Compound & Symmetry & Functional & Calculated band gap [eV] \\
\hline
Ta$_{15}$C$_{14}$ (tantalum carbide) & Immm & DFT-r2SCAN & 0.00 \\
CaAl$_2$O$_4$ (calcium aluminum oxide) & R$\bar{3}$m & DFT-HSE06 & 4.13 \\
TaVO$_5$ (tantalum vanadium oxide) & Pnma & DFT-HSE06 & 3.55 \\
Mg2VB4 & R-3m & DFT-r2SCAN & 0.00 \\
As2 Ga1 K1 Sr4 Te3 & P4$_2$/m & DFT-HSE06 & 2.04 \\
Th2PO2 & P-3m1 & DFT-r2SCAN & 0.00 \\
Ca18 Hf1 Mo4 O36 Os1 & P$\bar{3}$ & DFT-HSE06 & 0.98 \\
Zr3TiN4 & R-3m & DFT-HSE06 & 0.00 \\
KNbTe$_2$ (potassium niobium telluride) & P6$_3$/mmc & DFT-r2SCAN & 0.76 \\
SrBe$_4$O$_5$ (strontium beryllium oxide) & C2 & DFT-HSE06 & 6.03 \\
SrZn$_2$As$_2$ (strontium zinc arsenide) & P$\bar{3}$m1 & DFT-HSE06 & 1.15 \\
SrCa$_2$SnTe$_4$ (strontium calcium tin telluride) & Fmm2 & DFT-HSE06 & 1.41 \\
B2 O4 Ra1 & Pnnm & DFT-HSE06 & 6.50 \\
Li$_3$GdN$_2$ (lithium gadolinium nitride) & Ia$\bar{3}$ & DFT-HSE06 & 3.02 \\
Mn1 N32 Si14 Tc1 & P$\bar{1}$ & DFT-HSE06 & 2.53 \\
CmBN2 & R-3c & DFT-HSE06 & 3.40 \\